Calculated properties

underdense amorphous InGaZnO4 of density 5.53 g/cm³, O atom (bonded to 2 In and 2 Ga; 3.17 Å from the defect) at an O vacancy (charge 0; the missing O was bonded to 2 In and 1 Zn; nearest metals In at 1.6 Å, In at 1.9 Å, Zn at 3.4 Å, Zn at 3.4 Å and Zn at 3.5 Å); LAK on r²SCAN geometries (remark: such values missed their lab check; a learned potential made the glass; the sign means little, as η is near 1); ¹⁷O NMR quadrupolar coupling parameter C_Q: 2.39 MHz
SiO2(101) surface (α-cristobalite) bearing 4.9 OH/nm² as single silanols, reaction O-HfI3* + H2S → O-HfI2(SH)* + HI (co-reactant's ligand exchange; following O-H* + HfI4 → O-HfI3* + HI; the grafted Hf is bonded to one O and one OH of the surface), 1.63 nm² simulation cell; RPBE//r²SCAN+rVV10 (remark: not checked against measurements); pre-reaction adsorption energy, negative when bound: -0.19 eV; energy of the separated products relative to the separated reactants: 0.47 eV; ΔE_rxn from the separated reactants to the separated products, at the most favourable site found: 0.32 eV; reaction energy excluding product desorption (separated reactants to adsorbed products): 0.58 eV; energy required to desorb the gaseous product: -0.12 eV